Calculated properties

Q: What does DFT (r2SCAN) give for B4 Hf1 Mg1 [P6/mmm, No. 191]?
A: The Hf 5d projected DOS at the Fermi level (states/eV per Hf atom) is 0.27 and the B 2p projected DOS at the Fermi level (states/eV per B atom) is 0.082.

Task: estimate the hybrid DFT (HSE06) result for Ag1 F8 K3 Rb4 [R-3m, No. 166].
Answer: theoretical band gap including spin-orbit coupling 5.25 eV